Simulation summary

Within ωB97X-D3(BJ), gaseous GaF3(thf)⁺ (doublet, in loosely held pieces, cation of: trifluoro(tetrahydrofuran)gallium) is found to have a Hirshfeld partial charge on gallium of 0.87 e, a minimum Hirshfeld atomic charge q(F) of -0.28 e, a highest Hirshfeld charge on any F atom of -0.24 e, a Hirshfeld atomic spin population of gallium of 0.00 and a spin population (Hirshfeld) of each fluorine atom of 0.00.
gaseous GaCpMe (name: (cyclopentadienyl)(methyl)gallium) was studied in ωB97X-D3(BJ), where its Hirshfeld partial charge on gallium equals 0.29 e, its sum of Hirshfeld atomic charges over the C5H5 ligand equals -0.17 e, its methyl ligand Hirshfeld charge q(Me) equals -0.13 e, its Hirshfeld atomic spin population of gallium equals 0.60, its Cp spin population (Hirshfeld) equals 0.15 and its net Hirshfeld spin population (α − β) on Me equals 0.26.
Within ωB97X-D3(BJ), gaseous GaF3(OMe2) (name: (dimethyl ether)trifluorogallium) is found to have a Hirshfeld partial charge on gallium of 0.63 e, a Hirshfeld charge on each F atom of -0.33 e and a Hirshfeld charge on the dimethyl ether ligand of 0.33 e.
Within ωB97X-D3(BJ), gaseous Ga(NEt2)2⁻ (singlet, anion of: bis(diethylamido)gallium) is found to have a Hirshfeld partial charge on gallium of -0.06 e and a Hirshfeld charge on each diethylamido ligand of -0.47 e.
gaseous GaBr3(NCMe)⁺ (doublet, cation of: (acetonitrile)tribromogallium) was studied in ωB97X-D3(BJ), where its Hirshfeld partial charge on gallium equals 0.46 e, its minimum Hirshfeld atomic charge q(Br) equals -0.07 e, its highest Hirshfeld charge on any Br atom equals 0.10 e, its Hirshfeld charge on the acetonitrile ligand equals 0.41 e, its Hirshfeld atomic spin population of gallium equals 0.01 and its lowest Hirshfeld atomic spin density among the Br atoms equals 0.00.
gaseous GaCl⁺ (doublet, cation of: gallium monochloride) was studied in ωB97X-D3(BJ), where its Hirshfeld partial charge on gallium equals 0.94 e, its Hirshfeld partial charge on chlorine equals 0.06 e, its Hirshfeld atomic spin population of gallium equals 0.73 and its Hirshfeld atomic spin population of chlorine equals 0.27.
gaseous Ga(O)H (name: hydridooxogallium) was studied in ωB97X-D3(BJ), where its Hirshfeld partial charge on gallium equals 0.58 e, its Hirshfeld partial charge on oxygen equals -0.52 e and its Hirshfeld partial charge on hydrogen equals -0.06 e.
Within ωB97X-D3(BJ), gaseous GaMeBr2 (name: dibromo(methyl)gallium) is found to have a Hirshfeld partial charge on gallium of 0.47 e, a methyl ligand Hirshfeld charge q(Me) of -0.09 e and a Hirshfeld charge on each Br atom of -0.19 e.
Within ωB97X-D3(BJ), gaseous GaMe(OAc) (name: (acetato)(methyl)gallium) is found to have a Hirshfeld partial charge on gallium of 0.38 e, a methyl ligand Hirshfeld charge q(Me) of -0.13 e, a Hirshfeld charge on the acetato ligand of -0.25 e, a Hirshfeld atomic spin population of gallium of 0.73, a net Hirshfeld spin population (α − β) on Me of 0.17 and a Hirshfeld spin population on the acetato ligand of 0.10.
gaseous GaH2(NiPr2)⁻ (doublet, anion of: (diisopropylamido)dihydridogallium) was studied in ωB97X-D3(BJ) (remark: the ion is at best metastable), where its Hirshfeld partial charge on gallium equals -0.09 e, its Hirshfeld charge per terminal H on the central Ga atom equals -0.21 e, its Hirshfeld charge on the diisopropylamido ligand equals -0.49 e, its Hirshfeld atomic spin population of gallium equals 0.72, its unpaired spin population on each terminal H of the central Ga from Hirshfeld analysis equals 0.06 and its Hirshfeld spin population on the diisopropylamido ligand equals 0.15.
Within ωB97X-D3(BJ), gaseous GaPhCl2⁺ (doublet, cation of: dichloro(phenyl)gallium) is found to have a Hirshfeld partial charge on gallium of 0.55 e, a Hirshfeld charge on the phenyl ligand of 0.74 e, a Hirshfeld charge on each Cl atom of -0.14 e, a Hirshfeld atomic spin population of gallium of 0.00, a Hirshfeld spin population on the phenyl ligand of 1 and a spin population (Hirshfeld) of each chlorine atom of 0.00.
Within ωB97X-D3(BJ), gaseous GaMe3(CO)⁻ (doublet, anion of: carbonyltrimethylgallium) is found to have a Hirshfeld partial charge on gallium of 0.36 e, a Hirshfeld charge per methyl ligand of -0.31 e, a Hirshfeld charge of the carbonyl ligand of -0.44 e, a Hirshfeld atomic spin population of gallium of 0.14, a Hirshfeld spin on each CH₃ ligand of 0.03 and an integrated spin density on the CO ligand (Hirshfeld partitioning) of 0.81.
gaseous GaH2Et (name: ethyldihydridogallium) was studied in ωB97X-D3(BJ), where its Hirshfeld partial charge on gallium equals 0.43 e, its Hirshfeld charge per terminal H on the central Ga atom equals -0.14 e and its Hirshfeld partial charge on the ethyl (Et) ligand equals -0.16 e.
Within ωB97X-D3(BJ), gaseous GaBr3(OMe2) (name: tribromo(dimethyl ether)gallium) is found to have a Hirshfeld partial charge on gallium of 0.36 e, a Hirshfeld charge on each Br atom of -0.20 e and a Hirshfeld charge on the dimethyl ether ligand of 0.26 e.
Within ωB97X-D3(BJ), gaseous GaCl3(OH2) (name: aquatrichlorogallium) is found to have a Hirshfeld partial charge on gallium of 0.43 e, a minimum Hirshfeld atomic charge q(Cl) of -0.24 e, a highest Hirshfeld charge on any Cl atom of -0.22 e and a Hirshfeld charge on the aqua ligand of 0.26 e.
gaseous GaMe(Me-amd) (name: (N,N'-dimethylacetamidinato)(methyl)gallium) was studied in ωB97X-D3(BJ), where its Hirshfeld partial charge on gallium equals 0.27 e, its methyl ligand Hirshfeld charge q(Me) equals -0.17 e, its Hirshfeld charge on the N,N'-dimethylacetamidinato ligand equals -0.10 e, its Hirshfeld atomic spin population of gallium equals 0.74, its net Hirshfeld spin population (α − β) on Me equals 0.13 and its Hirshfeld spin population on the N,N'-dimethylacetamidinato ligand equals 0.12.
Within ωB97X-D3(BJ), gaseous GaMePh (name: methyl(phenyl)gallium) is found to have a Hirshfeld partial charge on gallium of 0.32 e, a methyl ligand Hirshfeld charge q(Me) of -0.15 e, a Hirshfeld charge on the phenyl ligand of -0.16 e, a Hirshfeld atomic spin population of gallium of 0.74, a net Hirshfeld spin population (α − β) on Me of 0.13 and a Hirshfeld spin population on the phenyl ligand of 0.13.
Within ωB97X-D3(BJ), gaseous Ga(OH)2⁺ (singlet, cation of: dihydroxogallium) is found to have a Hirshfeld partial charge on gallium of 1.09 e and a q_Hirshfeld per OH ligand of -0.04 e.
Within ωB97X-D3(BJ), gaseous Ga(CH2Ph)Cl2 (name: (benzyl)dichlorogallium) is found to have a Hirshfeld partial charge on gallium of 0.51 e, a Hirshfeld charge on the benzyl ligand of -0.06 e and a Hirshfeld charge on each Cl atom of -0.22 e.
Within ωB97X-D3(BJ), gaseous GaF2⁻ (singlet, anion of: gallium difluoride) is found to have a Hirshfeld partial charge on gallium of -0.09 e and a Hirshfeld charge on each F atom of -0.46 e.
Within ωB97X-D3(BJ), gaseous GaHI2⁻ (doublet, anion of: hydridodiiodogallium) is found to have a Hirshfeld partial charge on gallium of -0.02 e, a Hirshfeld partial charge on hydrogen of -0.18 e, a Hirshfeld charge on each I atom of -0.40 e, a Hirshfeld atomic spin population of gallium of 0.67, a Hirshfeld atomic spin population of hydrogen of 0.10 and a spin population (Hirshfeld) of each iodine atom of 0.12.
gaseous GaCl(NH2)2 (name: diamidochlorogallium) was studied in ωB97X-D3(BJ), where its Hirshfeld partial charge on gallium equals 0.55 e, its Hirshfeld partial charge on chlorine equals -0.24 e and its Hirshfeld partial charge of each amido group equals -0.16 e.
Within ωB97X-D3(BJ), gaseous GaFCl2⁻ (doublet, anion of: dichlorofluorogallium) is found to have a Hirshfeld partial charge on gallium of 0.18 e, a Hirshfeld partial charge on fluorine of -0.40 e, a Hirshfeld charge on each Cl atom of -0.39 e, a Hirshfeld atomic spin population of gallium of 0.72, a Hirshfeld atomic spin population of fluorine of 0.07 and a spin population (Hirshfeld) of each chlorine atom of 0.11.
gaseous GaMe2(NHMe)⁺ (doublet, cation of: dimethyl(methylamido)gallium) was studied in ωB97X-D3(BJ), where its Hirshfeld partial charge on gallium equals 0.66 e, its Hirshfeld charge per methyl ligand equals -0.03 e, its Hirshfeld charge on the methylamido ligand equals 0.41 e, its Hirshfeld atomic spin population of gallium equals 0.04, its Hirshfeld spin on each CH₃ ligand equals 0 and its Hirshfeld spin population on the methylamido ligand equals 0.96.
gaseous Ga(tBu)3 (name: tris(tert-butyl)gallium) was studied in ωB97X-D3(BJ), where its Hirshfeld partial charge on gallium equals 0.47 e and its Hirshfeld charge on each tert-butyl ligand equals -0.16 e.
gaseous GaH(NH2)⁻ (singlet, anion of: amidohydridogallium) was studied in ωB97X-D3(BJ), where its Hirshfeld partial charge on gallium equals -0.34 e, its Hirshfeld charge q of the H atom bonded only to the central Ga equals -0.28 e and its total Hirshfeld charge of the coordinated NH2 group equals -0.38 e.
gaseous GaClBr (name: bromochlorogallium) was studied in ωB97X-D3(BJ), where its Hirshfeld partial charge on gallium equals 0.39 e, its Hirshfeld partial charge on chlorine equals -0.21 e, its Hirshfeld partial charge on bromine equals -0.17 e, its Hirshfeld atomic spin population of gallium equals 0.67, its Hirshfeld atomic spin population of chlorine equals 0.14 and its Hirshfeld atomic spin population of bromine equals 0.18.
gaseous GaCl2(NMe3)⁻ (singlet, anion of: dichloro(trimethylamine)gallium) was studied in ωB97X-D3(BJ), where its Hirshfeld partial charge on gallium equals -0.04 e, its Hirshfeld charge on each Cl atom equals -0.46 e and its Hirshfeld charge on the trimethylamine ligand equals -0.04 e.
gaseous GaH3⁺ (doublet, in loosely held pieces, cation of: gallium trihydride) was studied in ωB97X-D3(BJ), where its Hirshfeld partial charge on gallium equals 0.82 e, its minimum Hirshfeld atomic charge q(H) equals 0.00 e, its highest Hirshfeld charge on any H atom equals 0.18 e, its Hirshfeld atomic spin population of gallium equals 0.21, its lowest Hirshfeld atomic spin density among the H atoms equals 0.03 and its max. Hirshfeld spin on any one H atom equals 0.74.
gaseous GaH3(CO)⁻ (doublet, anion of: carbonyltrihydridogallium) was studied in ωB97X-D3(BJ), where its Hirshfeld partial charge on gallium equals 0.08 e, its Hirshfeld charge on each H atom equals -0.21 e, its Hirshfeld charge of the carbonyl ligand equals -0.45 e, its Hirshfeld atomic spin population of gallium equals 0.17, its spin population (Hirshfeld) of each hydrogen atom equals 0.01 and its integrated spin density on the CO ligand (Hirshfeld partitioning) equals 0.79.
gaseous Ga(allyl)⁺ (doublet, cation of: (allyl)gallium) was studied in ωB97X-D3(BJ), where its Hirshfeld partial charge on gallium equals 0.66 e, its q_Hirshfeld(allyl) equals 0.34 e, its Hirshfeld atomic spin population of gallium equals 0.12 and its Hirshfeld spin population on the allyl ligand equals 0.88.
Within ωB97X-D3(BJ), gaseous GaCl3(C2H4)⁺ (doublet, in loosely held pieces, cation of: trichloro(ethylene)gallium) (remark: DFT may falsely share the charge between the ion's pieces) is found to have a Hirshfeld partial charge on gallium of 0.60 e, a minimum Hirshfeld atomic charge q(Cl) of -0.10 e, a highest Hirshfeld charge on any Cl atom of 0.04 e, a Hirshfeld atomic spin population of gallium of 0.01, a lowest Hirshfeld atomic spin density among the Cl atoms of 0.00 and a max. Hirshfeld spin on any one Cl atom of 0.25.